Calculated properties

| Crystal | Space group | Case | Method | Remark | Result |
|---|---|---|---|---|---|
| wurtzite GaN | P63mc | As on N's site next to Fe on Ga's site, charge 0, spin 5/2, about C3v symmetry, nucleus: Ga with 4 N at 1.94 to 1.96 Å, 3.22 Å from the atom with the most spin, mean of 6 alike | PBEsol on HSE06 geometries | - | quadrupole coupling eQVzz/h of ⁶⁹Ga 5.36 MHz; net spin on the atom (in its Voronoi cell) 0.013 electrons |
| ordered Hf0.5Zr0.5O2 | Pc | (H_i + Ga_Hf) complex, polar orthorhombic phase, Hf and Zr in alternate (001) planes, charge +1, spin 1/2, about C1 symmetry, nucleus: Ga with 5 O at 1.92 to 2.01 Å and 1 H at 2.15 Å, part of the defect, 2.5 Å from the atom with the most spin | DD-PBE0 on HSE06 geometries | a lower, rearranged state exists | quadrupole coupling eQVzz/h of ⁶⁹Ga 16.5 MHz; net spin on the atom (in its Voronoi cell) 0.000 electrons |
| beta-Ga2O3 | C2/m | (Zn_Ga + Fe_Ga) complex, charge +1, spin 3/2, on the Ga site with 4 O at a mean 1.84 Å and the Ga site with 6 O at a mean 2.00 Å, about C1 symmetry, nucleus: Ga with 6 O at 1.91 to 2.16 Å, 3.09 Å from the atom with the most spin | PBEsol on HSE06 geometries | the ground state is unsure; the sign means little, as η is near 1 | quadrupole coupling eQVzz/h of ⁶⁹Ga 19.7 MHz |